DFT results

## Ba2Co9O14 in R-3
r2SCAN+U results
shear modulus: 55.4 GPa
Young's modulus: 149 GPa
ν: 0.34
volumetric mass density: 6.28 g/cm³
bulk modulus (K): 157 GPa
universal anisotropy factor AU: 3.0

## La2PtCu3Ge4 in P-4m2
DFT (r2SCAN) results
shear modulus: 45.6 GPa
Young's modulus: 120 GPa
ν: 0.31
volumetric mass density: 8.58 g/cm³
bulk modulus (K): 108 GPa
universal anisotropy factor AU: 0.21

## low-temperature argyrodite Li6AsS5I
DFT (r2SCAN) results
shear modulus: 15.6 GPa
Young's modulus: 39.3 GPa
ν: 0.26
volumetric mass density: 2.50 g/cm³
bulk modulus (K): 27.6 GPa
universal anisotropy factor AU: 0.04

## Sr2Ni2Rh in Immm
DFT (r2SCAN) results
shear modulus: 28.9 GPa
Young's modulus: 75.2 GPa
ν: 0.30
volumetric mass density: 6.35 g/cm³
bulk modulus (K): 60.9 GPa
universal anisotropy factor AU: 0.92

## Pd6Ga2Sb in P-62m
DFT (r2SCAN) results
shear modulus: 30.5 GPa
Young's modulus: 85.2 GPa
ν: 0.40
volumetric mass density: 10.5 g/cm³
bulk modulus (K): 124 GPa
universal anisotropy factor AU: 5.8

## Ca2Rh5InP2 in P4/mbm
DFT (r2SCAN) results
shear modulus: 62.2 GPa
Young's modulus: 162 GPa
ν: 0.30
volumetric mass density: 7.84 g/cm³
bulk modulus (K): 135 GPa
universal anisotropy factor AU: 0.10

## NpPt in Cmcm
DFT (r2SCAN) results
shear modulus: 29.3 GPa
Young's modulus: 80.5 GPa
ν: 0.37
volumetric mass density: 15.4 g/cm³
bulk modulus (K): 105 GPa
universal anisotropy factor AU: 0.65

## ScTiCo4 in F-43m
DFT (r2SCAN) results
shear modulus: 55.7 GPa
Young's modulus: 149 GPa
ν: 0.34
volumetric mass density: 6.97 g/cm³
bulk modulus (K): 156 GPa
universal anisotropy factor AU: 1.9

## CaHfSb in P4/nmm
r2SCAN+rVV10 results
shear modulus: 41.5 GPa
Young's modulus: 104 GPa
ν: 0.25
volumetric mass density: 7.29 g/cm³
bulk modulus (K): 68.7 GPa
universal anisotropy factor AU: 0.51

## RbCu2TaSe4 in Ama2
r2SCAN+rVV10 results
shear modulus: 12.1 GPa
Young's modulus: 31.6 GPa
ν: 0.30
volumetric mass density: 5.67 g/cm³
bulk modulus (K): 25.0 GPa
universal anisotropy factor AU: 2.2

## SrLa3Al8 in P3m1
DFT (r2SCAN) results
shear modulus: 40.6 GPa
Young's modulus: 101 GPa
ν: 0.24
volumetric mass density: 4.39 g/cm³
bulk modulus (K): 64.4 GPa
universal anisotropy factor AU: 0.19

## Ti10CuSb5 in I422
DFT (r2SCAN) results
shear modulus: 69.2 GPa
Young's modulus: 176 GPa
ν: 0.27
volumetric mass density: 6.68 g/cm³
bulk modulus (K): 127 GPa
universal anisotropy factor AU: 0.16

## YRh3B2 in P6/mmm
DFT (r2SCAN) results
shear modulus: 113 GPa
Young's modulus: 291 GPa
ν: 0.28
volumetric mass density: 8.87 g/cm³
bulk modulus (K): 225 GPa
universal anisotropy factor AU: 0.27

## schafarzikite-type MnSb2O4
r2SCAN+U results
shear modulus: 17.3 GPa
Young's modulus: 46.2 GPa
ν: 0.34
volumetric mass density: 5.22 g/cm³
bulk modulus (K): 46.9 GPa
universal anisotropy factor AU: 4.9
measured: density = 5.31 g/cm³ (Pb3O4 type, X-ray density)

## KYW2O8 in C2/c
DFT (r2SCAN) results
shear modulus: 45.1 GPa
Young's modulus: 118 GPa
ν: 0.31
volumetric mass density: 6.56 g/cm³
bulk modulus (K): 101 GPa
universal anisotropy factor AU: 0.73
measured: density = 6.53 g/cm³ (monoclinic, directly measured)

## Na2VOF4 in C2/c
r2SCAN+U results
shear modulus: 19.1 GPa
Young's modulus: 50.3 GPa
ν: 0.32
volumetric mass density: 3.03 g/cm³
bulk modulus (K): 44.0 GPa
universal anisotropy factor AU: 1.3